Formula & Method & ΔE$_{seg}$ (bulk reference) [eV] & Electron barrier height shift [eV] \\
\hline
Sb_Si defect at film site 1 of Si/a-Ti$_{0.50}$Si$_{0.50}$ interface sample 10 (coordination environment: 1 Ti, 3 Si) & HSE06+SOC & -0.73 & -0.140 \\